First-principles data

At the PBE level, diamond cubic Si [Fd-3m] shows an energy relative to the I-43m structure of -81.12 meV/atom.
At the PBE+D3 level, body-centered tetragonal indium (remark: doubtful: it includes the strain energy of another functional's geometry) shows an energy relative to the I-43m structure of -13.19 meV/atom.